First-principles data

Task: estimate the ωB97M-V//r2SCAN+rVV10 result for the etch step *TiF2 + HF(g) → *TiF2-F + H (on 1 O) (HF splitting its H-F bond; once the site has reacted with 2 HF) on unmodified anatase TiO2(101) (lateral cell area of 1.16 nm²) (remark: not checked against measurements; other bonds change too).
Answer: energy of the same dissociation (from the separated reactants to its lowest product found, which may be bonded otherwise than in the equation) -1.27 eV